{"formula": "MoCo2", "sg": "Fd-3m", "xc": "LAK", "total magnetic moment per atom [μ_B/atom]": 1.45}
{"formula": "Rh2O3(II)-type diindium trioxide", "case": "+0.5% biaxial strain in the (001) plane", "xc": "DFT-PBE", "remark": "doubtful", "hole effective mass (harmonic mean over directions) [m0]": 2.340}